First-principles data

formula	case	method	static dielectric constant κ	measured
c-hafnia	under an applied pressure of 8 GPa	PBEsol	30.6	HfO2 (Fm-3m) at ambient pressure: static permittivity = 22 (single crystal, 298 K, stabilized with 15% yttria)
alpha-cristobalite silica	-	PBE	4.1	static permittivity = 3.81 (cristobalite, ceramic, microwave frequency)